DFT results

Au<sub>5</sub>Cu<sub>3</sub> (#65) by DFT (PBEsol) → near-Fermi-level density of states (DOS, window half-width ≈ 0.4 eV) 0.285 states/eV per atom
CsCuBr<sub>3</sub> (#139), neutral bromine vacancy defect (site 2 of 2), pure-element reservoirs, 30-atom supercell by MACE-MPA-0+D3(BJ) (machine-learned potential) → energy of formation 1.1 eV
CaH<sub>2</sub>PbO<sub>2</sub>Br<sub>2</sub> (#8), (010)-oriented surface, film 7.8 angstroms in thickness by DFT (r2SCAN) → conduction band minimum below the vacuum level 2.3 eV
La<sub>6</sub>Zn<sub>17</sub>GaIn<sub>6</sub> (#5) by SOGGA → near-Fermi-level density of states (DOS, window half-width ≈ 0.4 eV) 0.446 states/eV per atom
tiemannite (HgSe), lithium at the mercury position, 25% Li doping by rMGGAC → calculated widest band gap in the vicinity of the Fermi level 1.359 eV, calculated HOMO-LUMO gap 0.000 eV [measured: undoped HgSe (F-43m): band gap = 0.0 eV (zero-gap material)]
CdPbHg2Zn2S6 (P1) by GLLB-SC → hole effective mass (harmonic mean over directions) 0.650 m0
Fischer's salt (K<sub>3</sub>CoN<sub>6</sub>O<sub>12</sub>), neutral potassium vacancy defect (site 2 of 2), supercell of 44 atoms by DFT (r2SCAN) → total magnetic moment per cell 1 μ_B, maximum site-projected spin moment 0.052 μ_B
Ti<sub>2</sub>RuB<sub>2</sub> (#127) by DFT (r2SCAN) → lattice parameter a 5.845 Å, c 3.185 Å, calculated density 6.666 g/cm³, mean nearest-neighbor separation 2.136 Å, shortest interatomic contact 1.806 Å